Calculated properties

We ran HSE06 ΔSCF on r2SCAN geometries on a defect pair of an O vacancy defect and Hf-site Zr in monoclinic HfO2 (charge 0, on the O site with 4 Hf at 2.14 to 2.25 Å, atom: Hf with 6 O at 2.05 to 2.21 Å, 2.1 Å from the defect) (remark: such values missed their lab check, which had only other elements; the frozen core may make Hf's shifts 10 to 20% too large) and found that its Hf 4f BE shift vs. pristine crystal is -0.53 eV.